First-principles data

Ta2V3 (Fmmm) by r2SCAN-L => ΔHf 0.05 eV per atom
hafnium tantalum molybdenum carbide Hf2Ta3MoC6 (#164) by r²SCAN => ΔHf -0.76 eV per atom
Hf2ZrSe4S2 (Cm) by r2SCAN+D3(BJ) (remark: doubtful: it includes the strain energy of another functional's geometry) => ΔHf -1.59 eV per atom
strontium cadmium silicide SrCdSi (#119) by DFT-LDA (remark: doubtful: it includes the strain energy of another functional's geometry) => ΔHf -0.37 eV per atom